DFT results

Within DFT-r2SCAN, VNi2Si2 (vanadium nickel silicide) in I4/mmm (remark: without LO-TO splitting) is found to have a maximum zone-center phonon frequency (no LO-TO splitting) of 588 1/cm.